Simulation summary

mBEEF gives Pt2Te (0001) in P6_3/mmc (8.7 Å thick layer) an E_vac − EF of 5.2 eV.